| formula | symmetry | system | theory | remark | result |
|---|---|---|---|---|---|
| MoO(OH)Cl<sub>2</sub>(a) + H(a) → MoOCl<sub>2</sub>(a) + H<sub>2</sub>O(a) on Mo<sub>5</sub>Si<sub>3</sub>(110) (Si-terminated) | - | - | harmonic transition-state theory on optB88-vdW//rev-vdW-DF2 | the same calculation in rev-vdW-DF2 missed its lab check on barriers; a bond is so stretched that an adsorbate may be little more than its pieces; close to its periodic image, so may depend on the cell's size; the barrier may be far too high, as the path may not begin at the reactant's lowest pose; only an estimate, as no saddle converged | log10 of the forward rate constant in site⁻¹ s⁻¹ at 200 °C and unit coverages -7.7; log10 of the forward rate constant in site⁻¹ s⁻¹ at 300 °C and unit coverages -4.2; log10 of the forward rate constant in site⁻¹ s⁻¹ at 400 °C and unit coverages -1.6 |
| (111) face of bare copper | - | ordered monolayer of the phosphonic acid C12H27O3P (R-PO(OH)2 → RPO3* + H2, R = dodecyl) | r2SCAN+rVV10 on rev-vdW-DF2 geometries | not checked against measurements; a small difference, which magnifies errors; at one density or more, the molecules pull a cation off the surface, and may etch it | energy change per molecule added on taking the packing density from 4.55 to 5.21 per nm² (negative if energy is released) -0.7 eV |
| a-Zr<sub>2</sub>Al<sub>2</sub>O<sub>7</sub> | - | reaction Zr-O + NH3 → Zr-NH2 + H-O of one molecule with one Zr-O bond, site: 2.02 Å Zr–O bond (typical), attacked Zr CN 7 (O), leaving O with 1 Al and 2 Zr neighbours at 106° and 121° to the bond, transition state | r2SCAN+rVV10 | a learned potential made the glass; other bonds change too; the attacked bond doesn't fully break | imaginary frequency ω<sub>i</sub> of the unstable mode in an otherwise rigid glass 1067 cm^-1; Zr–O distance (attacked atom to leaving atom) 2.15 Å; internuclear distance r between the attacked zirconium and the nitrogen of the attacking molecule 2.78 Å; N–H distance (N from the molecule, H the transferred atom) 1.32 Å; interatomic distance between the departing O and the migrating H 1.19 Å |
| A-lanthanum(III) oxide | - | point defect Mn<sub>La</sub>, charge -1, spin 5/2, about C3v symmetry, nucleus: Mn with 4 O at 2.08 to 2.15 Å, part of the defect and with the most spin | r2SCAN on HSE06 geometries | not checked against measurements | nuclear quadrupole coupling constant of ⁵⁵Mn 45.1 MHz |
| wurtzite-phase ZnO (10-10), bare prior to replacing O with 2 Cl (0.7 per square nanometre) | - | recoil ejection of ZnCl from the surface, outward-normal kick to the whole ZnCl group incl. shared ligands, 2 Zn-O, 1 Zn-Cl and 1 Cl-Zn bonds to the surface, Zn 1.71 Å below the highest atom, 1.34 nm² cell, 0 K | HSE06 on r2SCAN geometries | not checked against measurements | energy cost of removing a neutral ZnCl group with both fragment and surface held rigid 6.18 eV |
| palladium monosilicide | Pnma | point defect O<sub>i</sub> | r²SCAN | not checked against measurements | E<sub>f</sub> − E<sub>f</sub>,min for O sites, Pd-rich limit bounded by zero native defect formation energy 0.72 eV; formation energy above that of the most favorable O site, for chemical potentials at the middle of their allowed range 1.13 eV |
| amorphous Ga-Zn oxide (Ga:Zn = 5:1) | - | Ga atom (bonded to 4 O at 1.81 to 1.86 Å) (the lower in coupling of 2 such), defect-free, quenched sample 5 | r²SCAN | such values missed their lab check; a learned potential made the glass | quadrupole interaction constant C_Q of the ⁷¹Ga nucleus -10.9 MHz; asymmetry η<sub>Q</sub> of the quadrupole coupling tensor 0.80 |
| amorphous Ga-Zn oxide (Ga:Zn = 1:2) | - | O atom (bonded to 1 Ga and 3 Zn; 3.86 Å from the defect) at an O vacancy (charge 0; the missing O was bonded to 1 Ga and 3 Zn; nearest metals Zn at 1.4 Å, Zn at 1.8 Å, Zn at 1.8 Å, Ga at 3.2 Å and Zn at 3.2 Å) | HSE06 on r2SCAN geometries | such values missed their lab check; a learned potential made the glass; includes a lasting rearrangement of the glass | ¹⁷O quadrupole coupling C_Q (eQV_zz/h) 1.32 MHz |